formula  symmetry  case  functional  remark  electron effective mass [m_e]
Ca2Br3Cl  Pm  +2.4% uniaxial strain along [001], other dimensions held  revTPSS  -  0.74
BiAlO3  P63/mmc  -  PBE+D3(BJ)  -  0.27
Al4Bi2AsSb  P-42m  -  rSCAN  -  0.05
Ta2O5  Pmm2  +2% biaxial strain in the (001) plane, other dimensions held  GGA-PBE  -  0.57
BaFCl  P4/nmm  biaxially strained by -1% in the (100) plane  GGA-PBEsol  -  0.54
GaAl7As4Sb4  Cm  biaxially strained by +3% in the (100) plane  MS2  -  0.14
In2GaAlO6  P-6m2  under uniaxial strain of +1.6% in the [0001] direction  SCAN  -  0.24
Al3SbAs2  P3m1  -  GGA-PBE  -  0.09
CdIn2SiO6  I4/m  -  r²SCAN  -  0.31
Hf3ZrO8  Pmm2  -1% uniaxial strain along [001]  LDA  -  0.74
HSnPO3  -  ultrathin sheet, +1.5% in-plane uniaxial strain perpendicular to the shortest lattice vector  GGA-PBEsol  doubtful  2.45
GeSi7C8  Cm  -  GFN1-xTB (tight binding)  -  0.54
Si2GeO6  C2  under uniaxial strain of +0.5% in the [010] direction  optB88-vdW  -  0.53
Pb2BiTaO6  Amm2  +1.12% shear strain between [001] and [100]  GGA-PBEsol  -  0.53
K2MgSnF6  C2/m  -  GGA-PBE  doubtful  1.12
WMo3S8  P-6m2  under uniaxial strain of +0.75% in the [11-20] direction  LDA  doubtful  0.59